Computed values

r2SCAN meta-GGA run on chalcopyrite CuAlTe₂, XPS Te 3d signal, reference: NiTe2, in space group 164 finished: core-level binding energy referenced to the VBM = 572.98 eV, core-level binding energy shift = 0.36 eV, initial-state contribution to the binding energy shift = -0.69 eV, screening correction to the initial-state core-level shift = 1.05 eV